DFT results

* (111)-oriented PtCu3 surface (Pm-3m, #221): RPBE non-dissociative O2 adsorption energy with the RPBE functional -0.20 eV
* (121)-oriented ScPtAu8 surface (P4/m, #83): RPBE non-dissociative O2 adsorption energy with the RPBE functional -1.72 eV
* Sc5Hg2B8 (P-3m1), (0001) surface: RPBE non-dissociative O2 adsorption energy with the RPBE functional -0.12 eV